Simulation summary

With B3LYP-D4/C-PCM, we obtain for TS1 for Sn-O cleavage of SnF3-OSn(OH)3 (SnO2 cluster model) by aqueous F⁻ (3 further explicit waters, etchant at 1 mol/L, a path on which the metal first binds the new group; at this point: Sn-F forms and H transfer) a Sn-O distance (bond to the leaving group) of 2.035 Å, a magnitude of the imaginary frequency of 65 cm-1, a Sn-F distance (forming bond) of 3.108 Å and an angle between the forming bond and the bond to the leaving group of 75 degrees. With B3LYP-D4/C-PCM, we obtain for the second transition state in the aqueous cleavage of the Sn-O bond of Sn(CH3)(OH)2-OSn(OH)2CH3 (a cluster model of a tin-oxo resist) by F⁻ (3 further explicit waters, etchant at 1 mol/L, a path on which the metal first binds the new group; at this point: Sn-O breaks) a Sn-O distance (bond to the leaving group) of 2.703 Å and a magnitude of the imaginary frequency of 56 cm-1. Calculations on the transition state in the aqueous cleavage of the Sn-O bond of Sn(OH)3-OSn(OH)3 (a cluster model of SnO2) by water (6 further explicit waters, in pure water, hydrolysis; at this point: Sn-O breaks) with B3LYP-D4/C-PCM yield a Sn-O distance (bond to the leaving group) of 3.111 Å and a magnitude of the imaginary frequency of 99 cm-1. Calculations on the fourth transition state in the aqueous cleavage of the Sn-O bond of SnF3-OSi(OH)3 (a cluster model of a silicate of Sn) by HF2⁻ (3 further explicit waters, etchant at 1 mol/L, a path on which the metal first binds the new group; at this point: Sn-O breaks) with B3LYP-D4/C-PCM yield a Sn-O distance (bond to the leaving group) of 2.670 Å and a magnitude of the imaginary frequency of 64 cm-1. With B3LYP-D4/C-PCM, we obtain for the second transition state in the aqueous cleavage of the Sn-O bond of Sn(OH)F2-OSn(OH)3 (a cluster model of SnO2) by HF (3 further explicit waters, etchant at 1 mol/L, a path on which the metal first binds the new group; at this point: Sn-O breaks) a Sn-O distance (bond to the leaving group) of 3.259 Å and a magnitude of the imaginary frequency of 54 cm-1.